First-principles data

TiNbAu8 (P4/m) | r2SCAN | magnetic moment per atom 0.1 μ_B/atom